First-principles data

surface reaction SiBr3CH3_ads → SiBr2CH3_ads + Br_ads on single-crystal W(110) | harmonic transition-state theory on RPBE//rev-vdW-DF2 (remark: the reactant is unbound in this method, so this means little) | log10 of the forward rate constant in s⁻¹ (200 °C) 11.8 | log10 of the forward rate constant in s⁻¹ (300 °C) 12.0 | log10 of the forward rate constant in s⁻¹ (400 °C) 12.1